Calculated properties

compound & symmetry & method & remark & highest-frequency Γ mode without LO–TO splitting [1/cm] \\
\hline
BaSnN$_2$ & P4/nmm, tetragonal & DFT (r2SCAN) & without LO-TO splitting & 645 \\